{"compound": "V₃WRh₈", "space_group": "C2/m, no. 12", "method": "SOGGA11", "remark": "doubtful: it includes the strain energy of another functional's geometry", "energy of formation [eV per atom]": -0.30}
{"compound": "RbTlIn₂I₃Cl", "space_group": "Pm, no. 6", "method": "HSE06", "energy of formation [eV per atom]": -0.97}
{"compound": "(101) Sr₂Cu surface", "space_group": "I4/mcm, no. 140", "system": "7.7 Å film", "method": "rev-vdW-DF2", "density of states within about 0.2 eV of the Fermi level [states/eV per atom]": 0.687}
{"compound": "Cs₄Ac₃YTe₈", "space_group": "C2/m, no. 12", "method": "r2SCAN", "energy of formation [eV per atom]": -1.75}